First-principles data

At the HSE06 on r²SCAN geometries level, an O atom (bonded to 2 In and 2 Zn; 2.75 Å from the defect) at an O vacancy (charge +2; the missing O was bonded to 2 In, 1 Ga and 1 Zn; nearest metals Ga at 1.6 Å, Zn at 1.9 Å, In at 2.5 Å, In at 2.7 Å and In at 3.3 Å) in amorphous In-Ga-Zn oxide (In:Ga:Zn = 2:1:2) (remark: such values missed their lab check; a learned potential made the glass; includes a lasting rearrangement of the glass) shows a nuclear quadrupole coupling constant C_Q of ¹⁷O of -2.78 MHz.
According to r²SCAN+rVV10, the band of the symmetric N-C stretch of CH3 bonded to N (one mode per cell) at the reacting site before the step SiMe3* → SiMe2* + Me* (earlier: SiMe3(NMe2) dissociates at its bond to NMe2) on pristine Ir(111) (cell area 1.0 nm²) has an avg. bond length (stretching bonds) of 1.470 Å and a bond-parallel Cartesian force constant k<sub>∥</sub> between the two bonded atoms of 17.5 eV/Å².
At the r²SCAN+rVV10 level, the band of the O-H stretch of hydrogen-bonded OH bonded to Hf and two La (one mode per cell) at the reacting site after the step O-H* + HfCl4 → O-HfCl3* + HCl on hydroxyl-covered (0001) facet of hexagonal-phase La<sub>2</sub>O<sub>3</sub> (10.0 OH/nm²) (cell area 1.2 nm²) (remark: not checked against measurements; one of several forms of this termination; the product may have lower forms) shows an infrared intensity I<sub>⊥</sub> (per cell, field perpendicular to the surface plane) of 0.0 km/mol.
At the RPBE+D4 level, Sn at the coincidence interface of Mo(110) with two sheets of graphene (one solute per 1.12 nm² of interface, 16:22 surface-cell match, rotation angle 6.2°, graphene under -0.1% and -2.6% in-plane strain) (remark: not checked against measurements; an idealized interface, with no sites tried inside the graphene; its dispersion energy is unsure; its electronic state is unsure) shows an E<sub>seg</sub>,min (from a bulk Mo substitutional site, negative if bound) of -1.75 eV.
At the r²SCAN-D4//ωB97X-D3(BJ) level, the pre-reactive complex in the gas-phase insertion reaction of RuF₅ with SiCl₂ to give Ru(SiCl₂F)F₄ (2S + 1 = 4) (remark: not checked against measurements) shows a ΔH(298 K) relative to separated reactants of -163.5 kJ mol⁻¹.
At the HSE06 on r²SCAN geometries level, an In atom (with a share of the trapped electrons; neighbours O at 2.14, 2.25, 2.35, 2.54 and 2.54 Å; nearest metal Ga at 2.70 Å; 3.58 Å from the defect) at interstitial H (charge -1; as a hydroxyl; nearest metals Zn at 2.5 Å, Zn at 2.5 Å, Ga at 2.6 Å, Ga at 2.6 Å and Ga at 2.9 Å) in amorphous 1:2:1 indium-gallium-zinc oxide (remark: such values missed their lab check, which had only other elements; a learned potential made the glass; metals trap two of the electrons, and in HSE06 such forms are almost never as stable as charge +1; includes a lasting rearrangement of the glass) shows a ¹¹⁵In NQCC (C_Q) of -484 MHz and a η<sub>Q</sub> of 0.15.
According to harmonic transition-state theory on optB88-vdW//rev-vdW-DF2, the decomposition of *SiH<sub>3</sub>SiH<sub>2</sub>SiH<sub>2</sub> to *SiH<sub>3</sub>SiH<sub>2</sub> and *SiH<sub>2</sub> over ScSi(010) terminated by both Sc and Si (lattice constants c < a < b) (remark: the same calculation in rev-vdW-DF2 missed its lab check on barriers) has a log10 of the reverse rate coefficient in s⁻¹ per surface site at 300 °C, for unit coverages of the reacting species of 3.4.
At the DD-PBE0 on r²SCAN geometries level, an interstitial Sn in PSG, P/Si = 0.125 (q = +2 e, Fermi level in mid-gap, arithmetic mean over the global-minimum sites of the cells) (remark: not checked against measurements; the glass is a bond-switching model) shows an incorporation energy relative to an isolated Sn atom of -1.85 eV.
At the HSE06 level, a V_N carrying 2 extra H atoms near the Si<sub>3</sub>N<sub>4</sub> interface with the polar faces of Al<sub>0.25</sub>Ga<sub>0.75</sub>N (1.2 Å into amorphous Si<sub>3</sub>N<sub>4</sub> from interface 1 (metal-polar Al<sub>0.25</sub>Ga<sub>0.75</sub>N(0001)/Si<sub>3</sub>N<sub>4</sub>)) (remark: one site in one model; not checked against measurements) shows a binding energy (positive if bound) relative to 2 separate atoms of interstitial H 5.7 Å into the amorphous Si3N4 (Fermi level at mid-gap of Al0.25Ga0.75N) of 0.34 eV.
According to optB88-vdW//rev-vdW-DF2, the reaction SiH3CH3* → CH3* + SiH3* on Ru/Si-terminated CsCl-type RuSi(110) precovered with 7.2 Cl per nm² (surface cell area 0.97 nm²) (remark: the same calculation in rev-vdW-DF2 missed its lab check on clean surfaces' barriers; the barrier may be too high, as the path starts above the reactants' lowest state; the surface itself rearranges; the layer rearranges into a higher form than its reference, and a lower one may exist) has a transition-state energy relative to the gas-phase reactant of 0.65 eV and a ΔΔE_TS (covered − clean, each vs. gas phase) of 0.76 eV.
At the HSE06 level, a complex of substitutional nitrogen on the oxygen site and substitutional nitrogen on the oxygen site in cubic Y<sub>2</sub>O<sub>3</sub> (charge state +2, total spin 1, approximate point group C2) (remark: such values missed their lab check; not corrected for spin contamination; values under 150 MHz may be the supercell's) shows a ZFS parameter D (spin-spin only) of 21122 MHz and a magnitude of the transverse zero-field splitting from dipolar spin-spin coupling alone of 121 MHz.
According to HSE06, Cd on Ga's site in beta-Ga2O3 in C2/m (in its lowest form at each charge) (remark: not checked against measurements) has a ΔV<sub>rel</sub> (q = +1, E<sub>F</sub> = E<sub>V</sub>) of 8.5 Å^3 and a relaxation volume for q = +1, E<sub>F</sub> at the CBM of 15.9 Å^3.
At the r²SCAN+rVV10 level, wurtzite ZnO doped with Ce (2.08% of cation sites), charge-compensated by cation vacancies (2.08% of cation sites) (0 GPa, Zn<sub>46</sub>CeO<sub>48</sub> quasirandom supercell, single configuration) (remark: not checked against measurements) shows a squared thickness-mode coupling factor k_t² of 9.5 %.
At the transition-state theory on PBE0-D3(BJ) on r²SCAN+rVV10 geometries level, one CO2 molecule in TiSi<sub>2</sub>O<sub>6</sub> glass (remark: not checked against measurements; a learned potential made the glass; for the intact gas, which may also react with the glass; uncertain by an order of magnitude or more; a real film may be far more permeable; in some cells counted from a lower form of the glass) shows a median log10 gas permeability over 5 cells (mol·m⁻¹·s⁻¹·Pa⁻¹, dilute limit, 200 °C) of -27.8, a median log10 gas permeability over 5 cells (mol·m⁻¹·s⁻¹·Pa⁻¹, dilute limit, 400 °C) of -24.3 and a median log10 gas permeability over 5 cells (mol·m⁻¹·s⁻¹·Pa⁻¹, dilute limit, 900 °C) of -20.6.
At the optB88-vdW//rev-vdW-DF2 level, the reaction Ta(NH2)(HI)I4* → Ta(NH2)I4* + HI* on N-terminated ε-TaN(10-11) (remark: this method puts whole depositions too far uphill) shows a Δ<sub>r</sub>E for separately adsorbed species of -3.53 eV.
According to RPBE//r²SCAN+rVV10, the reaction Al(en)* + 3 F* → Al vacancy + AlF3(en)(g) (en = ethylenediamine) at a top Al atom (originally bonded to 6 F) on six-coordinate site of α-AlF<sub>3</sub>(01-12) (1.92 nm² surface cell) (remark: not checked against measurements) has an etch product desorption energy of 4.05 eV.
According to r²SCAN+rVV10, the reaction Ca* + 2 F* + 2 Ga(NMe2)3(g) → Ca vacancy + Ca(NMe2)2(g) + 2 GaF(NMe2)2(g) at a top Ca atom (originally bonded to 7 F) on (111) facet of CaF<sub>2</sub> (1.52 nm² surface cell) (remark: this method missed its lab check on which materials etch) has an energy change of the overall reaction per etched atom of 8.42 eV.
At the RPBE on rescaled r²SCAN geometries level, Cl bound to the Si vacancy in Ti<sub>5</sub>Si<sub>3</sub> in #193 (remark: not checked against measurements) shows a base-10 logarithm of the number of vacancies per host atom needed to bind half of the chlorine atoms at 100 °C of -12.3, a base-10 logarithm of the number of vacancies per host atom needed to bind half of the chlorine atoms at 400 °C of -7.4 and a base-10 logarithm of the number of vacancies per host atom needed to bind half of the chlorine atoms at 800 °C of -5.2.
According to r²SCAN molecular dynamics, the recoil ejection of O from the surface of bare amorphous Al<sub>2</sub>O<sub>3</sub> (outermost O atom with 2 O-Al bonds to the surface, 11.21 eV recoil along the outward surface normal, 1.11 nm² cell, 0 K, single trajectory) (remark: a learned potential made the glass) has a magnetization integrated over the atomic spheres of the O at 56.4 fs of 1.37 Bohr magnetons, a magnetization integrated over the atomic spheres of the O at 71.29 fs of 1.39 Bohr magnetons and a magnetization integrated over the atomic spheres of the O at 89.53 fs of 1.40 Bohr magnetons.
At the ωB97X-D3(BJ) level, gaseous NbHEt4⁻ (doublet, anion of: tetraethylhydridoniobium) shows a ∠(C–Nb–H)_max of 123 deg.
According to LAK on r²SCAN geometries, an O atom (bonded to 2 In and 2 Zn; 2.66 Å from the defect) at an O vacancy with one H 2.1 Å away (charge -1; as H on metal; the missing O was bonded to 1 Ga and 3 Zn; the metals nearest to the vacant site are Ga at 1.5 Å, Zn at 1.7 Å, Zn at 1.8 Å, Zn at 2.0 Å and Zn at 3.3 Å) in amorphous 1:1:2 indium-gallium-zinc oxide (remark: such values missed their lab check; a learned potential made the glass; it may ionize in a larger cell; metals trap two of the electrons, and in HSE06 such forms are almost never as stable as charge +1) has a nuclear quadrupole coupling constant C_Q of ¹⁷O of 1.58 MHz.
According to PBEsol (partly with r²SCAN force constants) + T-matrix and Boltzmann transport, substitutional palladium on the carbon site in 4H-SiC in #186 (4H polytype, hexagonal C site, neutral charge state, orientationally averaged) (remark: the same calculation in r2SCAN missed its lab check; rough, as it's largely extrapolated to long waves; from a small supercell, whose images affect the defect strongly) has a lattice thermal conductivity (LTC) with 1 × 10^21 defects/cm^3 at room temperature of 39.8 W/m-K.
According to DD-PBE0 on HSE06 geometries, a complex of substitutional iron on the gallium site and a nitrogen self-interstitial in GaN (charge +2, spin 2, about C1 symmetry, nucleus: N with 1 N at 1.18 Å, 1 Fe at 1.96 Å and 1 Ga at 2.00 Å, part of the defect, 1.96 Å from the atom with the most spin) (remark: may be spin-contaminated) has an isotropic hyperfine parameter A<sub>iso</sub> of ¹⁴N of 3.28 MHz, a ¹⁴N anisotropic hyperfine constant b (A∥ = a + 2b) of -1.83 MHz, a ¹⁴N nuclear quadrupole coupling constant of 4.12 MHz and a Voronoi spin population of the atom of -0.137 electrons.
According to rev-vdW-DF2, the SiH<sub>2</sub>Cl<sub>2</sub>* → SiHCl<sub>2</sub>* + H* step on RhSi(011) with Si termination, MnP prototype, axes b < a < c, and 8.8 Cl per nm² preadsorbed (surface cell area 1.58 nm²) (remark: not checked against measurements; the layer rearranges into a higher form than its reference, and a lower one may exist; an adsorbed state may be short-lived) has a Δ<sub>r</sub>E for separately adsorbed species of -0.41 eV.
According to r2SCAN, vacancy-compensated Er-doped Hf<sub>0.5</sub>Zr<sub>0.5</sub>O<sub>2</sub> in the antipolar Pbca structure, 6.25% Er on cation sites, 1.56% V_O on O sites (coherent with the (111) plane of the polar phase at +2% biaxial strain, in its own most stable orientation, one SQS supercell (Hf<sub>15</sub>Zr<sub>15</sub>Er<sub>2</sub>O<sub>63</sub>)) (remark: not checked against measurements) has a ΔE relative to the polar Pca2_1 film of -4.9 meV per formula unit.
At the r²SCAN-D4//ωB97X-D3(BJ) level, gaseous RuH(CO) (name: carbonylhydridoruthenium) (remark: not checked against measurements; a ground state's spin is unsure; this method's vertical and adiabatic electronic energies are in an impossible order, so at least one is poor) shows an electron affinity (adiabatic) of 0.68 eV.
According to rev-vdW-DF2, CH<sub>2</sub>OH* dissociation to CHOH* and H* on C54-phase TiSi<sub>2</sub>(131) with mixed Si/Ti termination (indexed with a < b < c) has a transition-state C–H bond length for the bond being broken of 1.68 Å, an absolute value of the transition-state imaginary frequency, frozen slab of 1037 cm-1, a net QTAIM charge on the adsorbate in the transition state of -1.19 e and a ZPE difference between transition state and initial state of -0.18 eV.
At the r2SCAN level, a Ga atom (bonded to 4 O at 1.83 to 1.89 Å) (the higher in coupling of 2 such) in amorphous 2:3:1 indium-gallium-zinc oxide (melt-quench model no. 7, without defects) (remark: such values missed their lab check; a learned potential made the glass) shows a ⁷¹Ga C_Q of 20.6 MHz and a η<sub>Q</sub> of 0.78.
At the r²SCAN molecular dynamics level, one impact of a neutral 25 eV Ar atom on cristobalite (α) SiO<sub>2</sub>(101) holding 4.9 OCH<sub>3</sub> per nm² (normal incidence, aimed 0.1 Å from the highest Si atom, on a line passing 1.24 Å from H 1.9 Å above the top and 1.33 Å from C 0.8 Å above the top, slab at 0 K) (remark: not checked against measurements; one trajectory, not a mean) shows an exit angle of the scattered Ar from the surface normal of 10 deg and a lab-frame scattering angle of reflected Ar w.r.t. its incident direction of 170 deg.
According to LAK on r²SCAN geometries, heavily As-doped GaN (P6₃mc) at a doping level of 6.1×10²⁰ cm⁻³ (1.39% of N replaced) (periodically repeated neutral dopants, lattice constants fixed at the undoped r2SCAN values, no SOC) (remark: not checked against measurements) has a number of free carriers per dopant atom in the host bands of 0.00.
At the DD-RSH-CAM level, substitutional titanium on the magnesium site in ordered Mg<sub>0.75</sub>Cd<sub>0.25</sub>Te in #215 (alloy with an ordered atomic arrangement) shows a nearest-neighbor Ti-Te distance (charge state +1) of 2.73 Å, a magnitude of the Ti displacement from its lattice site for defect charge +1 of 0.00 Å, a nearest-neighbor Ti-Te distance (charge state 0) of 2.85 Å and a magnitude of the Ti displacement from its lattice site for defect charge 0 of 0.00 Å.
According to rev-vdW-DF2, the reaction Hf(MeCp)2(NH2)* → Hf(MeCp)2(NH)* + H* on Hf/N-terminated HfN(100) has a transition-state N–H bond length for the bond being broken of 1.47 Å, an absolute value of the transition-state imaginary frequency, frozen slab of 1148 cm-1, a net QTAIM charge on the adsorbate in the transition state of -0.27 e and a ZPE difference between transition state and initial state of -0.17 eV.